Calculated properties

Calculations on dimethylbis(methylcyclopentadienyl)hafnium adsorbed on bare Cu(111) slab (1.48 nm² supercell) with r2SCAN+rVV10 yield a minimum interatomic distance between H of the adsorbed molecule and Cu of the substrate surface of 2.05 Å and a sum of the Bader net atomic charges over the adsorbed molecule of 0.04 e.